Calculated properties

| formula | system | theory | remark | shortest bond length Mo-O [Å] | longest bond length Mo-O [Å] | shortest bond length Mo-Mo [Å] | longest bond length Mo-Mo [Å] | bond length Mo-Cl (to the adsorbate) [Å] |
|---|---|---|---|---|---|---|---|---|
| p(2×1)-O/Mo(110) (0.5 ML, threefold hollow) | surface Mo atom (bonded to 2 O and 10 Mo, and to Cl of the adsorbate; 1.1 Å below the adsorbate-free surface's top heavy atom) beside reacted SiCl4 (split into Cl3Si (on O) and Cl (on Mo)), coverage = 0.89/nm2 | r2SCAN+rVV10 | other products may be lower | 2.04 | 2.27 | 2.68 | 3.18 | 2.55 |